- triclinic Sn$_{2}$PuKF$_{8}$ (space group P-1, triclinic): r²SCAN shifted to the HSE06 gap direct absorption onset at α = 1 μm⁻¹ 5.99 eV, calculated onset–gap separation (E$_{onset}$ − E$_{gap}$) 2.35 eV, direct absorption onset at α = 10 μm⁻¹ 6.76 eV, α$_{dir}$(589 nm) 0.00 per μm, ideal solar cell efficiency for a 0.5 μm thick absorber with direct absorption only 0.0 %
- MgTiNi14 (space group P4/mmm): r2SCAN meta-GGA average volume of magnesium atoms by Bader partitioning 4.7 Å^3, average volume of titanium atoms by Bader partitioning 8.9 Å^3, average volume of nickel atoms by Bader partitioning 11.7 Å^3
- monoclinic C$_{6}$H$_{21}$BN$_{3}$P (space group Cc, monoclinic): r²SCAN+rVV10 energy offset between the first and second valence bands 0.00 eV
- monoclinic Cu$_{11}$YSi (space group C2/m, monoclinic): r2SCAN meta-GGA colour parameter L* 83, CIELAB a* 3, b* 4, metric chroma C*$_{ab}$ 5
- rhombohedral Sc (space group R-3m, rhombohedral): r2SCAN meta-GGA density of states at the Fermi level 0.78 per eV per atom
- hexagonal NbTiGe (space group P-62m, hexagonal): r2SCAN meta-GGA nearest-neighbour Ti–Ge distance 2.52 Å, nearest-neighbour Nb–Ge distance 2.75 Å
- rhombohedral Pd$_{8}$YSr$_{3}$ (space group R3m, rhombohedral): r2SCAN meta-GGA Sr 4d PDOS at E$_{F}$ (states/eV/Sr atom) 0.39, Y 4d PDOS at E$_{F}$ (states/eV/Y atom) 0.78, Pd 4d PDOS at E$_{F}$ (states/eV/Pd atom) 0.30
- monoclinic PtRuY$_{4}$ (space group C2/c, monoclinic): r2SCAN meta-GGA interband imaginary permittivity ε″ at 0.5 eV 75, interband imaginary permittivity ε″ at 0.75 eV 41, interband imaginary permittivity ε″ at 1 eV 29, interband imaginary permittivity ε″ at 1.25 eV 23, interband imaginary permittivity ε″ at 1.5 eV 20, interband imaginary permittivity ε″ at 2 eV 15
- trigonal Bi$_{4}$Mg$_{5}$Ca (space group P-3m1, trigonal): r²SCAN+rVV10 energy offset between the first and second valence bands 0.13 eV
- Cs2RbK2CuSb2 (space group R-3m): r²SCAN+rVV10 electron DOS mass m$_{de}$ 0.24 m₀, electron effective density of states (Nc) at 300 K 3e+18 per cm³, E$_{CB2}$ − E$_{CB1}$ 0.48 eV, hole effective mass 2.8 m₀, valence band DOS mass 6.3 m₀, valence-band effective DOS at 300 K 4e+20 per cm³
- Pb2ZrTiO6 (space group P4mm): HSE06 hybrid DFT calculated bandgap energy 3.47 eV
- tetragonal Rh$_{5}$FeY$_{2}$B$_{2}$ (space group P4/mbm, tetragonal): r2SCAN meta-GGA magnetic polarization J 0.38 T, spin polarisation at the Fermi level -17 %
- trigonal CeNa$_{2}$Rb$_{3}$F$_{9}$ (space group P-3m1, trigonal): r²SCAN + SOC spin splitting ΔE$_{VB}$ 0.00 meV, valence-band linear Rashba/Dresselhaus spin-splitting coefficient 0.00 eV Å, SOC-induced conduction-band spin splitting 0.00 meV, SOC-induced spin-splitting parameter α (conduction band) 0.00 eV Å
- orthorhombic VHfB$_{4}$ (space group Immm, orthorhombic): r2SCAN meta-GGA smallest boron–boron separation d$_{min}$ 1.76 Å, nearest-neighbour Hf–B distance 2.41 Å, nearest-neighbour V–B distance 2.41 Å
- Ga4Al2Sn (space group P-1): r2SCAN meta-GGA volume per atom 18.9 Å³ per atom
- triclinic C$_{11}$H$_{9}$CdN$_{7}$O$_{4}$ (space group P-1, triclinic): r²SCAN+rVV10 average volume of cadmium atoms by Bader partitioning 14.8 Å^3, average volume of carbon atoms by Bader partitioning 10.1 Å^3, average volume of oxygen atoms by Bader partitioning 14.9 Å^3, average volume of nitrogen atoms by Bader partitioning 11.9 Å^3, average volume of hydrogen atoms by Bader partitioning 6.0 Å^3